Computed values

compound & case & theory & remark & result \\
\hline
the reaction MoO(acac)* → MoO* + acac* on Mo(111) & acac: acetylacetonate & rev-vdW-DF2 & this method puts whole depositions too far uphill & reaction energy relative to isolated adsorbed species, without coadsorbate interactions -0.01 eV \\
interstitial O in amorphous InGaZnO4 & charge 0, as a peroxide ion, with O bonded to Ga at 1.85 Å, In at 2.28 Å, In at 2.29 Å, and O bonded to Zn at 1.96 Å, In at 2.22 Å & r2SCAN & a learned potential made the glass & r(O–O) 1.451 Å; highest harmonic wavenumber of the defect with the host atoms frozen 946 cm-1; mean q$_{Bader}$ of that O -0.71 e \\
gas-phase dissociation 1-C6H12 → CH2CHCH2CH2CH2 + CH3 & parent molecule: 1-hexene & B2GP-PLYP-D3(BJ)//ωB97X-D3(BJ) & not checked against measurements & bond dissociation energy at 0 K 3.67 eV \\
amorphous Ga-Zn-O with Ga:Zn = 1:2 & O atom (bonded to 3 Zn; 2.81 Å from the defect) at an O vacancy holding one H (charge -1; as H on metal; the missing O was bonded to 1 Ga and 3 Zn; nearest metals Zn at 1.5 Å, Zn at 1.6 Å, Zn at 1.8 Å, Zn at 2.0 Å and Zn at 3.3 Å) & r2SCAN & such values missed their lab check; a learned potential made the glass; metals trap two of the electrons, and in HSE06 such forms are almost never as stable as charge +1 & ¹⁷O quadrupole coupling C_Q (eQV_zz/h) 4.29 MHz; EFG asymmetry parameter η 0.62 \\
reaction tmm* → CH2C(CH)CH2* + H* on Ru/Si-terminated CsCl-type RuSi(110) & tmm: trimethylenemethane & harmonic transition-state theory on r2SCAN+rVV10//rev-vdW-DF2 & the same calculation in rev-vdW-DF2 missed its lab check on barriers & decadic logarithm of the forward rate coefficient in s⁻¹ at 200 °C 2.8; decadic logarithm of the forward rate coefficient in s⁻¹ at 300 °C 4.5; decadic logarithm of the forward rate coefficient in s⁻¹ at 400 °C 5.8; log10 of the backward rate constant in site⁻¹ s⁻¹ at 300 °C and unit coverages 8.6 \\
Si(110) with H termination away from the reaction site & reaction SiH4(g) → SiH3* + H* (dissociative adsorption; SiH3 goes to the Ge atom and H to the Si atom) at two bonded surface atoms (bare Si and bare Ge), slab model with a 1.25 nm² lateral cell & transition-state theory on HSE06-D3(BJ)//r2SCAN+rVV10 & r2SCAN+rVV10 missed its lab check on barriers & log10 of the rate in s⁻¹ per unoccupied site for gas-phase reactant at 1 Torr crossing the barrier at 400 °C 1.9; log10 of the rate in s⁻¹ per unoccupied site for gas-phase reactant at 1 Torr crossing the barrier at 600 °C 2.1; log10 of the rate in s⁻¹ per unoccupied site for gas-phase reactant at 1 Torr crossing the barrier at 800 °C 2.3; log10 of the rate in s⁻¹ per unoccupied site for gas-phase reactant at 1 Torr crossing the barrier at 1000 °C 2.4; log10 k (s⁻¹) for barrier crossing from the adsorbed state, 400 °C 8.5; log10 k (s⁻¹) for barrier crossing from the adsorbed state, 600 °C 9.3 \\
GaN (space group P63mc) with 2.08% Mg occupancy of the Ga sites (9.2×10²⁰ Mg atoms per cm³) & non-SOC calculation, ordered array of neutral impurities, host at its undoped r2SCAN lattice constants & r2SCAN & the same calculation in HSE06 missed its lab check & computed doping-induced change in the separation of the host-like conduction and valence band edges 0.031 eV \\
formation of [RhH(acac)Cl] from [Rh(acac)] and HCl by gas-phase oxidative addition & acac: acetylacetonate & ωB97X-D3(BJ) & a ground state's spin is unsure & Δ‡S at 298 K and 1 bar (triplet path, vs. separated reactants) -129.9 J/(mol K); zero-point energy contribution to the activation enthalpy relative to the separated reactants on the triplet pathway -2.3 kJ mol⁻¹ \\
AsGa & gallium-on-arsenic antisite defect, net charge +1, spin state S = 3/2, defect symmetry ~Td & PBEsol on HSE06 geometries & the ground state is unsure & sum of As atomic spin populations 1.30 electrons; sum of Ga atomic spin populations 1.70 electrons \\
hydroxylated monoclinic ZrO2(-111), with 4.5 bridging OH per nm² & tetrakis(dimethylamido)zirconium adsorbed on a full inhibitor layer of bis(dimethylamino)dimethylsilane (bound by SiMe2(NMe2)2 + H* → SiC4H12N* + C2H7N; 2.3 per nm²), less one molecule per cell,, 1.33 nm² cell & transition-state theory on rev-vdW-DF2//r2SCAN+rVV10 & not checked against measurements; with estimated vibrations & Arrhenius activation energy for molecular desorption (250 °C) 1.47 eV; 150 °C rate constant for desorption as the intact molecule, as log10(k/s⁻¹) 7.7; 250 °C rate constant for desorption as the intact molecule, as log10(k/s⁻¹) 11.1 \\
the aqueous cleavage of the Si-Si bond of SiH-Si at a corner of a ten-atom cage cut from silicon and capped with H, as on a (111) face (a cluster model of silicon) by F⁻ & 3 further explicit waters, etchant at 1 mol/L, associative path & ωB97M-V/SMD//B3LYP-D4 & this method missed its lab check & relative Gibbs energy of the post-reaction complex (25 °C, separated reactants as zero) -6.6 kJ mol⁻¹ \\
gaseous CoBr(CO)3 & name: bromotricarbonylcobalt & ωB97X-D3(BJ) & a ground state's spin is unsure & zero-point vibrational energy (ZPVE) 0.649 eV; lowest vibrational frequency in the harmonic approximation 39 cm-1; max. harmonic vib. freq. 2243 cm-1 \\
hydroxylated m-HfO$_{2}$($\bar{1}$11) with 2.3 terminal and 2.3 bridging OH groups per nm² & band of the O-H stretch of OH bonded to Hf (one mode per cell) at the reacting site before the step OH* + CF3COOH → O2CCF3* + H2O, computational cell 1.3 nm² in area & PBEsol & - & mean length of the bonds involved in the stretch 0.972 Å \\
hydroxylated (101) surface of α-cristobalite SiO$_{2}$, 4.9 OH nm⁻², all single silanols & reaction O-MoCl2(OH)2* + H2O → O-MoCl(OH)3* + HCl (co-reactant's ligand exchange; following O-H* + MoCl5 → O-MoCl4* + HCl and then O-MoCl4* + H2O → O-MoCl3(OH)* + HCl and then O-MoCl3(OH)* + H2O → O-MoCl2(OH)2* + HCl; the grafted Mo is bonded to one O of the surface), slab model with a 1.63 nm² lateral cell & rev-vdW-DF2//r2SCAN+rVV10 & not checked against measurements; other bonds change too & reaction energy after desorption of the gaseous product, relative to the separated reactants 0.19 eV; E$_{rxn}$ with the gaseous product still adsorbed, relative to the separated reactants -0.20 eV; desorption energy of the gas-phase product 0.40 eV \\
SiHI$_{3}$/NbSi$_{2}$(10$\bar{1}$2) (Si-terminated) & - & detailed balance with unit sticking on r2SCAN+rVV10//rev-vdW-DF2 & the same calculation in rev-vdW-DF2 missed its lab check on binding energies; an adsorbate has partly split; some starts fell apart, so it may be short-lived & desorption rate constant at 200 °C, log10(k/s⁻¹) -0.2; desorption rate constant at 300 °C, log10(k/s⁻¹) 2.7; desorption rate constant at 400 °C, log10(k/s⁻¹) 4.8 \\
bare TiN(100) & C atom (bonded to H, O and 2 C) of intact adsorbed iPrOH, coverage 0.86 per nm² & r2SCAN ΔSCF on r2SCAN+rVV10 geometries & its lab check passed, but had no case like this; the hole is probably overscreened in this small cell & C 1s binding energy (referenced to the Fermi level, calibrated to one measured line) 288.08 eV \\
gas-phase electron-impact dissociative ionization OsO$_{3}$F + e⁻ → O⁺ + OsO$_{2}$F + 2e⁻ & - & ωB97M-V//ωB97X-D3(BJ) & not checked against measurements & thermodynamic threshold energy at 0 K 17.33 eV \\
clean Co(0001) & reaction CoCp2 → Co(C5H5)* + C5H5* (CoCp2 = bis(cyclopentadienyl)cobalt), 0.84 nm² of surface per supercell & rev-vdW-DF2//r2SCAN+rVV10 & r2SCAN+rVV10 missed its lab check on barriers; crowded by its periodic images; from a constrained structure, not a true saddle; the adsorbed molecule has a nearly broken bond & E$_{TS}$ − E$_{IS}$, with the adsorbed state as initial state (IS) 0.56 eV \\
(100) silicon with a 2×1 dimer reconstruction and every dimer atom singly Cl-terminated & etch step (*Si)2(*SiCl)SiCl + HCl(g) → (*Si)2SiCl2 + *SiHCl (HCl breaking the Si-Si dimer bond; biaxially strained by -2%), simulation box with 1.14 nm² in-plane area & transition-state theory on rev-vdW-DF2//r2SCAN+rVV10 & r2SCAN+rVV10 missed its lab check on barriers & log10 of the forward rate per vacant site (s⁻¹) from the gas at a reactant partial pressure of 1 Torr and 25 °C -22.9; log10 of the forward rate per vacant site (s⁻¹) from the gas at a reactant partial pressure of 1 Torr and 250 °C -12.0; log10 of the forward rate per vacant site (s⁻¹) from the gas at a reactant partial pressure of 1 Torr and 600 °C -6.1; log₁₀ of the surface reaction rate constant k (s⁻¹) from the adsorbed state at 25 °C -16.7; log₁₀ of the surface reaction rate constant k (s⁻¹) from the adsorbed state at 250 °C -5.1 \\
gaseous Sb(NMe2)2 & name: bis(dimethylamido)antimony & PBE0-D3(BJ)//ωB97X-D3(BJ) & not checked against measurements & vertical ionization energy 6.33 eV; IP_ad 6.01 eV; EA (vertical) 0.55 eV; AEA 1.03 eV; VDE of the anion 1.27 eV \\
rearranged amorphous Si$_{3}$N$_{4}$ with NH$_{2}$ and NH groups & one impact of a neutral 25 eV Ar atom, incident along the normal, aimed at a point 0.1 Å from the middle of the widest gap between the top atoms, on a line that passes 1.87 Å from H 2.1 Å below the top and 0.54 Å from N 3.1 Å below the top, slab at 0 K, depths below the host's highest atom, negative above it & r2SCAN molecular dynamics & the total energy wasn't well conserved; one trajectory, not a mean; a learned potential made the glass & change in potential energy ΔU at t = 338.8 fs 6.30 eV \\
gaseous MnBr(CO)4⁻ & doublet, anion of: bromotetracarbonylmanganese & ωB97X-D3(BJ) & - & zero-point vibrational energy (ZPVE) 0.937 eV \\
one Co atom on free-standing monolayer InSe with one Se vacancy in the upper face & where it lands from above & r2SCAN+rVV10 & - & Bader charge of Co 0.21 e; Hirshfeld magnetic moment of Co 1.57 μB; net magnetic moment (spin) 1 μB; shortest Co-Se distance 2.28 Å; shortest Co-In distance 2.60 Å \\
unsupported (01$\bar{1}$2) slab of corundum-type α-Ga$_{2}$O$_{3}$ (space group R$\bar{3}$c) containing 8 cation layers & 1 adsorbed H$_{2}$O per face per 27 Å² surface unit cell, indices based on a 5.0 × 5.0 × 13.4 Å unit cell & one-shot HSE06 on r2SCAN+rVV10 orbitals and geometries & not checked against measurements; sensitive to the arrangement of H & Δ(E$_{vac}$ − E$_{VBM}$) relative to the bare film (bulk VBM, mean of the two faces) -0.23 eV \\